| Compound | Symmetry | Functional | Bulk modulus B0 [GPa] |
|---|---|---|---|
| Al₄Nb₃O₁₄ | P1̄ | r²SCAN | 215 |
| YGaF₆ | R3̄ | r²SCAN | 12 |
| AgMgInSe₃ | Cm | r²SCAN+rVV10 | 52 |
| W₁₈ReS₃₅ | P3m1 | r²SCAN+rVV10 | 63 |
| RhSnCl₅ | P2₁2₁2₁ | r²SCAN | 6 |
| alpha-LiFeO2-type LiInO₂ | - | r²SCAN | 108 |
| Co7Te3O20 | P2/m | r²SCAN+U | 204 |
| Be2ReO(OH)N2 | Pmn21 | r²SCAN+rVV10 | 202 |
| Li₃Ni₂ | R3̄m | GGA-PBEsol | 54 |
| D019 Mn3Ga | P63/mmc | r²SCAN | 85 |
| Pb₃Zr₂TiO₁₂ | Pc | r²SCAN+rVV10 | 132 |
| MnFeOsIr | P2₁/m | r²SCAN | 223 |